Simulation summary

When Si substituting for In (14-fold site) in Ca4MgIn3 (R-3m) (1 in 12) is calculated with r²SCAN, the cell length a is 5.424 Å, the cell parameter along the c axis is 26.64 Å, the average distance from the dopant site to its 14 nearest neighbors is 3.530 Å and the per-atom volume change ΔV/V0 is -1.603 %.
We ran TM on the (101) surface of Ag4Al3 (I4/mmm) (8.5 Å film) and found that its WF is 4.17 eV.
When a (110) slab of PdNiZnIn (F-43m) (4.3 Å thick film) is calculated with r²SCAN, the surface energy is 1.11 J/m^2.
When a (010) slab of CrAu8Ag2 (P-1) (9.8 Å thick film) is calculated with r²SCAN (remark: not the ground state), the spin polarisation of the electronic states near the Fermi level is 8.50 % and the max. atomic spin moment ms is 3.966 Bohr magnetons.
We ran MACE-MPA-0 (machine-learned potential) on Mn6WCr (Amm2) and found that its V/N is 12.0 A^3/atom.
When the neutral Vac(Mg) defect (14-fold site) in Mg3ZrPd4 (P4/mmm) (supercell size: 32 atoms) is calculated with LDA, the electronic density of states near the Fermi level (within about 0.4 eV) is 0.509 states/eV per atom.
We ran r²SCAN on Cd4O2TeSe (I-4) and found that its V/N is 22.9 A^3/atom.
When a (010) slab of NiCu2Al2 (Cm) (7.1 Å thick film) is calculated with HSE06 (remark: doubtful: it includes the strain energy of another functional's geometry), the surface energy is 1.74 J/m^2.
We ran HSE06 on a (11-20) slab of Tl2MnSnCl6 (R-3) (3.7 Å thick film) (remark: not the ground state) and found that its conduction band minimum below the vacuum level is 3.74 eV.
When an isolated sheet of GaSe2 is calculated with vdW-DF, the valence band maximum below the vacuum level is 4.61 eV.
We ran PBEsol on the neutral Vac(Se) defect (next to 1 Mo and 2 Ti) in a sheet of Ti2ZrMoSe8 (supercell size: 24 atoms) (remark: doubtful) and found that its WF is 4.97 eV.
When the Hf(Y) defect in YCu2Al3 (P6/mmm) (site fraction 1/6) is calculated with HSE06, the substitution energy E_sub is 1.58 eV.
We ran HSEsol on Te substituting for Se (site 1 of 3) in a sheet of GaSe (1 in 18) and found that its valence band maximum below the vacuum level is 5.99 eV.
When the (101) surface of CsCo2P2 (I4/mmm) (14.1 Å film) is calculated with LDA (remark: doubtful), the WF is 4.00 eV.
When the Se(Cu) defect in 3R beta-CuCNS (site fraction 1/16) is calculated with r²SCAN (remark: doubtful), the net μ_spin per cell is 0.466 Bohr magnetons and the max. atomic spin moment ms is 0.028 Bohr magnetons.
When the (11-20) surface of MgTi2C (P63/mmc) (7.7 Å film) is calculated with PBEsol, the electronic density of states near the Fermi level (within about 0.2 eV) is 0.978 states/eV per atom.
We ran PBEsol on a (11-20) slab of Y2PdSe (R-3m) (3.9 Å thick film) and found that its electronic density of states near the Fermi level (within about 0.2 eV) is 0.614 states/eV per atom.
We ran PBEsol on beta-Nb2C and found that its electronic density of states near the Fermi level (within about 0.2 eV) is 0.470 states/eV per atom.
When a (010) slab of InAl3P3As (Cm) (9.9 Å thick film) is calculated with HSE06, the valence band maximum below the vacuum level is 5.99 eV.
When the neutral Vac(N) defect (site 2 of 5) in Al3B2N5 (R3m) (supercell size: 40 atoms) is calculated with HSE06, the theoretical largest Eg near the Fermi energy is 1.080 eV and the theoretical electronic gap between occupied and empty levels is 0.000 eV.
We ran rev-vdW-DF2 on an isolated sheet of CoCl3 (R-3) (2 ML) and found that its valence band maximum below the vacuum level is 6.71 eV.
We ran r2SCAN+D3(BJ) on a (100) slab of LaIr2Al2 (P4/nmm) (8.5 Å thick film) and found that its electronic density of states near the Fermi level (within about 0.2 eV) is 0.567 states/eV per atom.
We ran GAM on the C(N) defect (site 1 of 3) in HfTi5N5 (P-1) (site fraction 1/15) and found that its electronic density of states near the Fermi level (within about 0.4 eV) is 0.476 states/eV per atom.
When the (010) surface of Sr2Ag2ZrS5 (C2/m) (3.9 Å film) is calculated with HSE06, the average distance from each atom to its closest neighbor is 2.457 Å, the extent of the slab's atomic coordinates along the surface normal is 3.121 Å and the shortest interatomic distance is 2.341 Å.
We ran PBEsol on the (001) surface of AgSnMnTe3 (P21/m) (9.3 Å film) and found that its electronic density of states near the Fermi level (within about 0.2 eV) is 0.237 states/eV per atom, its spin polarisation of the electronic states near the Fermi level is 87.50 % and its max. atomic spin moment ms is 3.866 Bohr magnetons.
We ran PBEsol on Cu substituting for Mn in MnGa12 (Im-3) (1 in 4) (remark: doubtful) and found that its substitution energy E_sub is 0.49 eV.
When the Ga(Cd) defect (site 2 of 2) in Cd2HgSe3 (R3) (site fraction 1/8) is calculated with r2SCAN+D4 (remark: doubtful), the substitution energy E_sub is 0.77 eV.
When the C(B) defect in Y2Ir4RhB4 (Fmmm) (with 8.33% carbon) is calculated with BLYP (remark: doubtful: the average over energy may be far from the value at the Fermi level itself, and can even change the other way), the electronic density of states near the Fermi level (within about 0.4 eV) is 0.305 states/eV per atom.
We ran HSE06 on VNi6Si (P4/mmm) and found that its shear modulus (VRH average) is 105.2 GPa, its modulus of elasticity (Hill average) is 274.6 GPa, its elastic stiffness c11 is 336.1 GPa, its elastic stiffness c12 is 179.1 GPa, its elastic stiffness c13 is 191.1 GPa and its elastic stiffness c33 is 324.8 GPa.
We ran r2SCAN+rVV10 on Ti3Ir2NiGa3 (P-62m) and found that its electronic density of states near the Fermi level (within about 0.2 eV) is 0.227 states/eV per atom.
We ran BEEF-vdW on a (11-20) slab of Pt2AgCu4 (R3m) (5.4 Å thick film) and found that its WF is 4.78 eV.
When the Pb(As) defect (site 3 of 3) in Ca2NbNi3As4 (C222) (site fraction 1/12) is calculated with r2SCAN+SOC, the electronic density of states near the Fermi level (within about 0.4 eV) is 0.464 states/eV per atom.